Calculated properties

| Compound | Symmetry | Case | Method | Remark | Result | experiment |
|---|---|---|---|---|---|---|
| PbCd2SiAs4 | I-42m, #121 | - | GGA-PBEsol | - | formation energy 0.01 eV per atom | - |
| InAlCs2C4O12 | P-1, #2 | - | GW (G0W0 from HSE06) | - | computed min. direct gap 7.426 eV | - |
| CuCoPtTi | Pmmm, #47 | - | MACE-MPA-0 (machine-learned potential) | - | V/N 13.3 Å^3/atom | - |
| W2PbBa3O6F8 | P1, #1 | - | GGA-PBEsol | - | formation energy -2.99 eV per atom | - |
| Mo2Ti3C2N3 | R3m, #160 | at 16 GPa | GGA-PBEsol | - | computed VBM–CBM gap 0.00 eV | - |
| krypton (Kr) | Fm-3m, #225 | - | rVV10 | - | computed min. direct gap 6.752 eV | Kr (solid, Fm-3m): band gap = 11.6 eV (single crystal) |
| BaCaCdP2 | Cmc21 | - | PBEsol+D3 | - | electron effective mass 0.34 m0 | - |
| Al2Co8MoW | P3m1, #156 | - | GGA-PBEsol | - | formation energy -0.11 eV per atom | - |
| Al3InN3Sb | Cm, #8 | - | r²SCAN | - | computed VBM–CBM gap 0.00 eV | - |
| SnMgLi2 | F-43m, #216 | - | SevenNet-0 (machine-learned potential) | - | formation energy -0.34 eV per atom | - |
| Pb2Hf7O16 | R-3 | - | SevenNet-0 (machine-learned potential) | without LO-TO splitting | highest-frequency Γ mode without LO–TO splitting 751 cm-1 | - |
| 3R-TaSe2 | R3m | at 6 GPa | HISS | - | density of electronic states g(E) within roughly 0.2 eV on either side of the Fermi level 0.585 states/eV per atom; average electron speed at the Fermi level 3.661 10⁵ m/s | - |
| In4Te2SeS | R3m, #160 | - | LDA | - | V/N 29.8 Å^3/atom | - |
| ilmenite nickel titanate | - | +2% uniaxial strain along [0001] | MACE-MPA-0 (machine-learned potential) | - | E_strain 2.835 meV atom⁻¹; tension-positive uniaxial stress 4.418 GPa | - |
| CuVF6 | R-3 | on the lattice of CrVF6 | GGA-PBEsol | - | largest on-site spin moment 0.372 μB | - |
| MnFeSi2 | Fm-3m | - | r²SCAN | - | density of electronic states g(E) within roughly 0.2 eV on either side of the Fermi level 0.736 states/eV per atom; average electron speed at the Fermi level 3.390 10⁵ m/s | - |